DFT results

| compound | space group | system | method | remark | summed spin population Σρ(As) [electrons] | summed spin population Σρ(Ga) [electrons] | summed spin population Σρ(N) [electrons] | summed spin population Σρ(O) [electrons] |
|---|---|---|---|---|---|---|---|---|
| zinc-blende GaAs | F-43m | N-O pair (N_As–O_As), charge 0, spin 1/2, about Cs symmetry | DD-PBE0 on HSE06 geometries | this charge is never the stable one | 0.30 | 0.56 | 0.08 | 0.05 |